DFT results

Calculations on the reaction SiHCl3* → SiCl3* + H* on Si-terminated tetragonal MoSi2(112) precovered with 19.4 Mo per nm² (1.24 nm² cell) with rev-vdW-DF2 (remark: this method missed its lab check on clean surfaces' barriers; an adsorbed state may be short-lived; it may split as it lands; the path may rise further; only an estimate, as no saddle converged; further bonds break past the saddle) yield an activation energy from the adsorbed reactant of 0.28 eV.
With r2SCAN+rVV10//rev-vdW-DF2, we obtain for the reaction Mo(CH2CHCH2)Cp(CO)2* → Mo(CH2CHCH2)Cp(CO)* + CO* on Mo(110) precovered with 4.6 NH per nm² (lateral cell area: 1.75 nm²) (remark: the same calculation in rev-vdW-DF2 missed its lab check on clean surfaces' barriers; the barrier may be too high, as the path starts above the reactants' lowest state) an activation energy from the adsorbed reactant of 0.72 eV, a TS energy vs. gas-phase reactant of -4.53 eV and a transition-state destabilization relative to the clean surface, both energies referenced to the gas (positive = less stable) of 0.80 eV.